Calculated properties

[GFN1-xTB (tight binding)] ordered Si0.5Ge0.375Sn0.125 [Cm], -3% isotropic strain within the (001) plane: volume per atom = 23.5 Å3/atom
[MN12-SX] SrAg2PbCl6 [R-3], -0.75% uniaxial strain along [1-100] (remark: doubtful: the k-points may have missed a band edge, or a crossing of bands): calculated band gap E_g = 4.60 eV
[LDA] GeSi5C6 [Pmm2], keeping the SnSi5C6 lattice: calculated band gap E_g = 1.30 eV
[r2SCAN] Pt2Sc3Mg [P4/mmm]: electronic density of states near the Fermi level (within about 0.2 eV) = 0.614 states/eV per atom